Computed values

orthorhombic Mn₂Rh₃Pt₃ in Pmmm
functional: r2SCAN
3d orbital population per Mn atom (occupied states): 5.5
mean energy of the filled manganese 3d states measured from the Fermi level: -2.90 eV
4d orbital population per Rh atom (occupied states): 8.3
mean energy of the filled rhodium 4d states measured from the Fermi level: -2.66 eV
5d orbital population per Pt atom (occupied states): 8.9
mean energy of the filled platinum 5d states measured from the Fermi level: -3.75 eV

half-Heusler YAuSn
functional: r2SCAN shifted to the HSE06 gap
refractive index n (λ → ∞): 4.17
ε∞: 17.4
index of refraction at 589 nm: 5.26
direct absorption onset at α = 1 μm⁻¹: 1.48 eV
computed absorption onset energy minus bandgap: 1.29 eV
direct absorption onset at α = 10 μm⁻¹: 1.72 eV

tetragonal Y₂TiFeSi₂ in P4̄m2
functional: r2SCAN
shear modulus G: 55.0 GPa
Young's modulus: 138 GPa
Poisson's ratio σ: 0.25
D_calc: 4.81 g/cm³
B: 92.0 GPa
AU: 0.65

orthorhombic Ni₁₄IrPt in Amm2
functional: r2SCAN
average QTAIM charge of Ni: 0.07 e
average QTAIM charge of Ir: -0.43 e
average QTAIM charge of Pt: -0.59 e